Computed values

orthorhombic BIn$_{2}$N$_{3}$ in Cmc2$_{1}$, no. 36 by PET-OMat-S+D3(BJ) (machine-learned potential) → frequency of the lowest Γ-point optical mode (negative values denote imaginary frequencies) 105.9 cm⁻¹
cubic BaO$_{3}$Sn in Pm$\bar{3}$m, no. 221, on the lattice of SrSnO3 by PBE → frequency of the lowest Γ-point optical mode (negative values denote imaginary frequencies) 133.8 cm⁻¹
orthorhombic B$_{2}$MnTa in Amm2, no. 38 by PET-OMat-S (machine-learned potential) → frequency of the lowest Γ-point optical mode (negative values denote imaginary frequencies) 202.1 cm⁻¹
SiSn in Pmma, -2.4% biaxial strain in the (001) plane by PBEsol (remark: doubtful) → frequency of the lowest Γ-point optical mode (negative values denote imaginary frequencies) 21.71 cm⁻¹
orthorhombic Si$_{2}$TaTi in Cmmm, no. 65, -1% biaxial strain in the (001) plane by PBEsol → frequency of the lowest Γ-point optical mode (negative values denote imaginary frequencies) 28.93 cm⁻¹
InGa3O6 in R3 by PBE → frequency of the lowest Γ-point optical mode (negative values denote imaginary frequencies) 131.6 cm⁻¹
tetragonal BClN$_{2}$Sn in I$\bar{4}$m2, no. 119 by PBEsol → frequency of the lowest Γ-point optical mode (negative values denote imaginary frequencies) 162.6 cm⁻¹, relative permittivity ε$_{r}$ (electronic contribution, averaged over directions) 6.652, directionally averaged long-wavelength refractive index 2.579
AlGaCO in R3m by PBE → frequency of the lowest Γ-point optical mode (negative values denote imaginary frequencies) 141.9 cm⁻¹
monoclinic LaMg$_{2}$O$_{6}$Ta in C2/m, no. 12 by MACE-MPA-0+D3(BJ) (machine-learned potential) → frequency of the lowest Γ-point optical mode (negative values denote imaginary frequencies) -122.2 cm⁻¹
orthorhombic Ag$_{4}$CoFe$_{3}$Pt$_{4}$ in Pmm2, no. 25 by EAM (force field) → frequency of the lowest Γ-point optical mode (negative values denote imaginary frequencies) 60.60 cm⁻¹
orthorhombic CaMgSi in Pnma, no. 62, +1.6% uniaxial strain along [001] by PBE → frequency of the lowest Γ-point optical mode (negative values denote imaginary frequencies) 120.5 cm⁻¹
monoclinic AsB$_{3}$Ga$_{3}$N$_{5}$ in Cm, no. 8 by MACE-MPA-0 (machine-learned potential) → frequency of the lowest Γ-point optical mode (negative values denote imaginary frequencies) 79.97 cm⁻¹